Compound & Space group & System & Method & Remark & Result \\
\hline
hydroxylated m-HfO2(-111) with terminal and bridging OH coverages of 2.3 and 2.3 nm⁻² & - & C atom (in C2H6HfO2; bonded to 3 H and O; C-O 1.40 Å) of the adsorbed product of the step O-H* + O-Hf(OMe)3* → (O)2Hf(OMe)2* + MeOH (earlier: Hf(OMe)4 monomer binds at O-H and loses OMe as MeOH), adsorbed at an areal density of 0.76/nm² & r²SCAN ΔSCF on r²SCAN+rVV10 geometries & its lab check passed, but had no case like this; the product may have lower forms & C 1s BE (vs. E_vac of the adsorbate-free surface, one-point calibration to experiment) 291.82 eV \\
B20 CoSi & - & - & RPBE + Boltzmann transport & the same calculation in r2SCAN missed its lab check & resistivity due to electron-phonon scattering at 295 K 70.5 μΩ cm; resistivity due to electron-phonon scattering at 373 K 77.5 μΩ cm; resistivity due to electron-phonon scattering at 673 K 102 μΩ cm \\
Ti(OiPr)4 adsorbed on hydroxylated monoclinic ZrO2(-111), with 4.5 bridging OH per nm² & - & molecular adsorbate, areal density 0.56 nm⁻² & rev-vdW-DF2//r²SCAN+rVV10 & not checked against measurements; a bond of the surface opens & adsorption energy, defined as E(adsorbate/surface) − E(surface) − E(free adsorbate) -2.60 eV \\
ZrO2:Nb,N (antipolar Pbca, Nb = 3.12% of cations, N = 1.56% of anions) & - & zero pressure, one Zr31NbO63N SQS & r²SCAN+rVV10 & - & average Bader charge of Nb 2.70 e; average Bader charge of Zr 2.69 e; average Bader charge of O -1.34 e; average Bader charge of N -1.47 e \\
B20 RhSi & P213 & - & RPBE & not checked against measurements & G/A (ballistic) across (001) 0.101 ×10¹⁵ S/m²; G/A (ballistic) across (110) 0.103 ×10¹⁵ S/m²; G/A (ballistic) across (111) 0.104 ×10¹⁵ S/m²; mean ballistic G/A, averaged over all planes 0.103 ×10¹⁵ S/m² \\
LiF(100) & - & ligand transfer F* + HCl → Cl* + HF, which hands Cl to a top Li atom (originally bonded to 5 F), 1.18 nm^2 surface supercell & ωB97M-V//r²SCAN+rVV10 & not checked against measurements & adsorption energy of the unreacted molecule (negative = exothermic) -0.24 eV; energy change of reaction, separated reactants to products after desorption 0.25 eV; final-state energy before desorption, relative to the separated reactants -0.10 eV; energy change on desorption of the gaseous product 0.35 eV \\
clean C54 TiSi2(001) surface & - & C atom (bonded to O and W, and to 2 Si and Ti of the surface; one of 2 alike) of intact adsorbed W(CO)6, adsorbed at an areal density of 0.64/nm² & r²SCAN ΔSCF on r²SCAN+rVV10 geometries & its lab check passed, but had no case like this; the thin slab distorts; the surface is metastable, as it has a lower form; at best metastable, as a reacted form is lower & C 1s binding energy (referenced to the Fermi level, calibrated to one measured line) 284.06 eV \\
a-In–Ga–Zn–O with cation ratio In:Ga:Zn = 2:2:1 & - & O atom (neighbours Ga at 1.84 Å (which has 4 O), In at 2.11 Å (5 O), In at 2.16 Å (5 O)), undefected host, quenched structure no. 4, broadening width 1 eV, energies corrected to reproduce the experimental peak in ZnO & LAK with a full core hole on r²SCAN geometries & such values missed their lab check; a learned potential made the glass & O K-edge XANES onset energy at σ = 0.25 Mb 531.74 eV; O K-edge absorption centroid position in the 528–548 eV window 538.50 eV; O K-edge NEXAFS peak position (1st of 2) 534.6 eV; energy of the 2nd of 2 maxima in the oxygen K-edge X-ray absorption spectrum 536.7 eV \\
scission of CH3CH2CH2CH2* into CH3CH2CH2CH* and H* on γ-TiAl(110) terminated by Al & - & - & RPBE//rev-vdW-DF2 & not checked against measurements & ΔE of reaction with adsorbates at infinite separation -0.10 eV \\
the gas-phase reaction ScCp2(OSiMe3) → ScCp2 + OSiMe3 & - & - & a collision-limit estimate on r²SCAN-D4//PBE0-D3(BJ) & not checked against measurements & log10(k∞,max/s⁻¹) at 200 °C -35.4; log10(k∞,max/s⁻¹) at 300 °C -25.8; log10(k∞,max/s⁻¹) at 400 °C -19.0 \\
adsorbate-free Cu(111) surface & - & ordered monolayer of the thiol C12H10S (R-SH → RS* + ½ H2, R = biphenyl-4-yl), coverage 4.55 molecules nm⁻², 2 per surface cell & BEEF-vdW on rev-vdW-DF2 geometries & this kind of calculation missed its lab check; without the metal adatoms that real thiolates bind; such changes were mostly too negative & change in work function after coating (Δφ) -1.22 eV \\
gas-phase reaction Al(N(CH3)2)2(dmap) → AlH(N(CH3)2)(dmap) + CH3NCH2 & - & dmap: 1-dimethylamino-2-propoxide & rev-vdW-DF2//PBE0-D3(BJ) & the same calculation in ωB97M-V missed its lab check on main-group barriers & enthalpy of activation at 298 K for a single step 189.7 kJ/mol \\
one H2 molecule on free-standing graphene with a six-atom hole (one ring) & - & in the physisorbed state & HSE06-D3(BJ) on r²SCAN+rVV10 geometries & the molecule can also react with the sheet & size of the largest atomic moment that opposes the main one (in its PAW sphere) 0.58 μB; size of the largest atomic moment (in its PAW sphere) 0.58 μB \\
the reaction CHNH2* → CNH2* + H* on Al/Ni-terminated NiAl(110) & - & - & rev-vdW-DF2 & - & length of the breaking C-H bond in the transition state 1.55 Å; magnitude of the imaginary vibrational wavenumber at the saddle point, slab kept rigid 702 1/cm; q_Bader(ads) at the TS -0.61 e; zero-point energy contribution to the forward activation barrier -0.18 eV \\
gas-phase reaction Hf(CH3O)3Cp + SiH3NHSiH3 → Hf(N(SiH3)2)(CH3O)3 + CpH & - & second reactant: a molecular model of an imide bridge; surface modeled: silicon nitride & ωB97M-V//ωB97X-D3(BJ) & not checked against measurements & ΔH‡(298 K) relative to separated reactants on the singlet surface 97.0 kJ/mol \\
Si–C scission (cluster: SiF3-CH3, model for: low-k OSG, etchant: HF, solvent: water) & - & 6 additional explicit water molecules, 1 M etchant, associative mechanism & ωB97M-V/C-PCM//B3LYP-D4 & this method missed its lab check & maximum Gibbs energy rise from the reactants or any minimum to a later transition state at 25 °C 156.0 kJ/mol; log₁₀(k_TST/s⁻¹) per bond (25 °C, [etchant] = 1 M) -14.5 \\
layered hexagonal GaN, held flat, with Ti substituted on 18.8% of cation sites and 6.25% of cation sites left vacant for charge compensation & - & zero pressure, one Ga36Ti9N48 SQS & DFT (LDA) & not checked against measurements & a-axis lattice constant 3.315 Å; c-axis length 4.507 Å \\
amorphous MoO3 with 4.1 OH per nm² (a model of molybdenum's native oxide) & - & butylphosphonic acid adsorbed, 1.46 nm² cell, gas at 10 Pa & transition-state theory on optB88-vdW//r²SCAN+rVV10 & not checked against measurements; one patch of a glass that a learned potential made & lg θeq for molecular adsorption at 250 °C, with no reactions considered 0.0 \\
single Cu interstitial in borosilicate glass containing four B per 15 Si atoms & - & defect charge +2, EF at mid-gap, mean over cells (lowest-energy site in each) & PBEsol on r²SCAN geometries & not checked against measurements; the glass is a bond-switching model & solution energy relative to bulk Cu 5.46 eV; solution energy with a gas-phase Cu atom as reference 1.39 eV \\
the gas-phase dissociative ionization e⁻ + GaCl(NEt2) → Ga(NEt2) + Cl⁺ + 2 e⁻ & - & - & r²SCAN-D4//ωB97X-D3(BJ) & not checked against measurements & thermochemical threshold at 0 K 15.70 eV \\
inward diffusion of O at the Ir(111) surface & - & the most weakly bound atom of an adsorbed layer of 10.3 O atoms/nm² (6 per cell), with the others left on the surface, from its most stable site on the surface to that up to 2.15 Å deep & RPBE + harmonic transition-state theory on rescaled rev-vdW-DF2 geometries and vibrations & not checked against measurements; the saddle leads to a state with a displaced host atom & common logarithm of the first-order rate constant (s⁻¹) at 200 °C -10.8; common logarithm of the first-order rate constant (s⁻¹) at 300 °C -6.6; common logarithm of the first-order rate constant (s⁻¹) at 400 °C -3.7 \\
gas-phase dissociative electron attachment e⁻ + WF5(NEtMe) → WF4(NEtMe)⁻ + F & - & - & ωB97M-V//ωB97X-D3(BJ) & not checked against measurements & thermochemical threshold at 0 K 2.85 eV \\
Hf(N(CH3)2)2(NH3) adsorbed on Hf/N-terminated HfN(100) & - & - & optB88-vdW//rev-vdW-DF2 & the same calculation in rev-vdW-DF2 missed its lab check; the program warned about an electronic state & ΔE_form (ref. Hf(s), CH4(g), NH3(g), H2(g)) -0.14 eV \\
oxygen vacancy defect in an amorphous SiO2 capacitor with top and bottom TaN(001) electrodes and 4.0 more oxygen atoms per nm² & - & in the a-SiO2 dielectric, 8.0 Å from the terminating plane of the electrode at interface 2, first shell of 2 Si, density per area 8.0×10¹³ cm⁻² & DFT-HSE06 & one site in one model & charge state q(EF = EF,electrode) 0.00 e; shortest distance between Si atoms across the vacancy 2.31 Å \\
polar Pca2₁ phase of ZrO2 with 6.25 cat.% Sc and F on 3.12% of anion sites & - & 0 GPa, one Zr30Sc2O62F2 quasirandom supercell, lowest of the unconstrained ferroelectric switching paths found, 32 formula units & HSE06 on r²SCAN+rVV10 geometries & not checked against measurements & polarization switching barrier 56.6 meV per formula unit \\
unsupported (110) thin film of fluorite-structured CeO2 (Fm-3m) with 8 cation layers & - & 2 H2O adsorbed on each surface per 42 Å² cell & one-shot HSE06 on r²SCAN+rVV10 orbitals and geometries & not checked against measurements; sensitive to the arrangement of H; one-shot gaps come out too wide in this compound; the k-mesh can miss a band edge & mean electron affinity of the two faces 1.83 eV; computed E_gap (counting any surface states) 4.37 eV \\
F in place of one Si atom 2.7 Å below the Si-terminated hexagonal MoSi2(10-11) surface & - & F relaxes off the site & r²SCAN+rVV10 on rescaled rev-vdW-DF2 geometries & the same calculation in rev-vdW-DF2 missed its lab check on pure metals & substitution energy of F for Si (F referenced to gas-phase HF minus ½ H2, Si to solid Si) 2.68 eV; segregation energy ΔE_seg referenced to a like site 4.5 Å beneath the surface (negative values favour this site) -0.57 eV \\
gas-phase reaction MoH2Cp2 + SiH3NHSiH3 → MoH(N(SiH3)2)Cp2 + H2 & - & second reactant: a molecular model of an imide bridge; surface modeled: silicon nitride & ωB97X-D3(BJ) & - & activation entropy ΔS‡ at 298 K and 1 bar for the singlet pathway from isolated reactants -180.5 J/(mol K); change in zero-point energy on going from the free reactants to the singlet transition state -8.2 kJ/mol \\
amorphous SiO2 with 4.1 OH per nm² & - & surface Si atom (bonded to 4 O, and to O of the adsorbate; 1.5 Å below the adsorbate-free surface's top heavy atom) beside intact adsorbed AlMe2(OiPr), coverage 0.69 per nm² & r²SCAN ΔSCF on r²SCAN+rVV10 geometries & its lab check passed, but had no case like this; one small patch, and a learned potential made the glass; the surface is metastable, as it has a lower form; at best metastable, as a reacted form is lower & Si 2p3/2 BE (vs. E_vac of the adsorbate-free surface, one-point calibration to experiment) 109.30 eV; binding energy offset of the silicon 2p3/2 photoemission peak from the substrate's own peak 0.44 eV; ΔBE_initial(Si 2p3/2) vs. substrate peak 0.59 eV; final-state (screening) contribution to the Si 2p3/2 binding energy shift from the substrate line -0.15 eV \\
reaction Mo(CH2CHCH2)Cp(CO)2* → Mo(CH2CHCH2)Cp(CO)* + CO* on Mo(110) precovered with 1.7 CH2CHCH2 per nm² & - & cell cross-section 1.75 nm^2 & harmonic transition-state theory on optB88-vdW//rev-vdW-DF2 & the same calculation in rev-vdW-DF2 missed its lab check on clean surfaces' barriers; may be too fast, as any rise to the separated fragments isn't counted & log10 of the reactive sticking probability at 300 °C, assuming no blocking by the layer 0.0 \\
corundum (Al2O3) & - & pair made of a substitutional Mg impurity at the Al site and a H interstitial, charge +2, spin 1, about C1 symmetry, nucleus: O with 4 Al at 1.88 to 2.03 Å, 4.47 Å from the atom with the most spin & r²SCAN on HSE06 geometries & - & ¹⁷O quadrupolar coupling constant CQ -1.30 MHz; atomic spin population (Voronoi partitioning) 0.176 electrons \\
gaseous InMe(nPr) & - & name: methyl(propyl)indium & binary-encounter-Bethe (BEB) theory on Hartree-Fock orbitals with an ωB97M-V threshold & not checked against measurements & peak electron-impact total ionization cross section (TICS) 15.8 Å²; energy of the electron-impact ionisation cross-section maximum 72 eV \\